Simulation summary

crystal & symmetry & case & method & ionization potential [eV] \\
\hline
Al$_4$CdO$_7$ & C2/c, No. 15 & (111) surface plane, top layer Cd, then Al, from the bulk band edges & r²SCAN & 7.88 \\